Within r²SCAN+rVV10//rev-vdW-DF2, CF4(ads) → CF3(ads) + F(ads) on the Rh(100) surface (remark: not checked against measurements) is found to have a reaction energy at infinite separation of the adsorbed species of -0.64 eV.
the elementary step CC(O)CCO* + * → CC(C)O* + CO* on Ir(100) was studied in r²SCAN+rVV10//rev-vdW-DF2 (remark: not checked against measurements), where its reaction energy at infinite separation of the adsorbed species equals -0.84 eV.